According to HSE06 ΔSCF on r2SCAN geometries, a S dopant on an O site next to a Ga vacancy in β-gallium oxide (charge -3, on the Ga site with 4 O at 1.84 to 1.87 Å, the Ga site with 4 O at 1.84 to 1.87 Å, the Ga site with 4 O at 1.84 to 1.87 Å and the O site with 3 Ga at 1.84 to 1.94 Å, atom: S with 2 Ga at 2.23 Å and 1 O at 2.88 Å, part of the defect) (remark: such values missed their lab check, which had only other elements) has a S 2p XPS chemical shift vs. S on the O site (q = 0) of -2.02 eV.